{"formula": "tetragonal In2Te2S", "sg": "I4_1md", "xc": "r²SCAN+rVV10", "principal EFG component V_zz at the In site [×10²¹ V/m²]": -10.3, "EFG asymmetry parameter η at the In site": 0.34, "In quadrupolar coupling constant C_Q (absolute value) [MHz]": 192, "highest NQR transition frequency for In [MHz]": 31.7, "principal EFG component V_zz at the Te site [×10²¹ V/m²]": -16.9, "EFG asymmetry parameter η at the Te site": 0.00}
{"formula": "orthorhombic RhCuZn6", "sg": "Pmm2", "xc": "r2SCAN", "density of electronic states at ε_F [per eV per atom]": 0.27}
{"formula": "Sr2LaNbO6", "sg": "P21/c", "xc": "r2SCAN", "elastic constant C46 [GPa]": 9.4}
{"formula": "Ni6Cu5Al", "sg": "Immm", "xc": "r2SCAN", "Ni 3d electron count per atom (filled states)": 8.9, "barycentre of the filled part of the Ni 3d band referenced to the Fermi energy [eV]": -1.54, "Cu 3d electron count per atom (filled states)": 9.7, "barycentre of the filled part of the Cu 3d band referenced to the Fermi energy [eV]": -2.97, "Al 3p electron count per atom (filled states)": 2.6, "barycentre of the filled part of the Al 3p band referenced to the Fermi energy [eV]": -4.23}
{"formula": "C15HF11N2O2", "sg": "Cmc21", "xc": "r²SCAN+rVV10", "C 2p electron count per atom (filled states)": 2.2, "DOS-weighted average of E − E_VBM over occupied C 2p states [eV]": -5.84, "H 1s electron count per atom (filled states)": 0.6, "DOS-weighted average of E − E_VBM over occupied H 1s states [eV]": -5.68, "O 2p electron count per atom (filled states)": 4.6, "DOS-weighted average of E − E_VBM over occupied O 2p states [eV]": -3.23}
{"formula": "triclinic Li3Mn2O5", "sg": "P-1", "xc": "r²SCAN+U", "spacing between the uppermost valence band and the next one of like spin [eV]": 0.00}
{"formula": "tetragonal Ti2Fe2CoIrGa2", "sg": "P-4m2", "xc": "r2SCAN", "magnitude of the Co spin magnetic moment with spin-orbit coupling [μ_B]": 0.31}
{"formula": "cubic InZr4S8", "sg": "F-43m", "xc": "r2SCAN", "bulk modulus B_0 [GPa]": 50}
{"formula": "BaIrSbO6", "sg": "P312", "xc": "r²SCAN shifted to the HSE06 gap", "n(0)": 2.23, "high-frequency dielectric constant": 4.96, "real refractive index (589 nm)": 1.72, "optical anisotropy Δn in the long-wavelength limit": 0.300, "birefringence (λ = 589 nm)": 0.733, "E_onset (direct absorption, α = 1/μm) [eV]": 1.77}
{"formula": "tetragonal Mg6NiMnO8", "sg": "P4/mmm", "xc": "r²SCAN+U", "bandgap pressure coefficient α_P [meV/GPa]": -12.2, "theoretical dE_g/d ln V [eV]": 2.07, "volume dependence of the magnetic moment, ∂ln m/∂ln V": 0.08, "bulk modulus B [GPa]": 169}
{"formula": "orthorhombic CaBi2S4", "sg": "Cmcm", "xc": "r²SCAN+rVV10", "ΔE_f [eV/atom]": -0.98}
{"formula": "monoclinic Sr2Mn3O8", "sg": "C2/m", "xc": "r²SCAN+U", "bulk modulus B_0 [GPa]": 134}